- Sr$_2$LuFeO$_6$ (No. 225), +2% biaxial strain in the (001) plane: mBJ (remark: not the ground state) largest spin moment on one atom 2.444 μB
- CuZn$_2$P$_2$O$_8$ (No. 2), -3.6% biaxial strain in the (100) plane: PBEsol+U largest spin moment on one atom 0.705 μB
- VSn$_4$ (No. 121): DFT-PBEsol (remark: doubtful) largest spin moment on one atom 1.211 μB
- BeMnS2 (I-42d): PBEsol+SOC largest spin moment on one atom 4.061 μB, largest orbital moment on one atom, in size 0.005 μB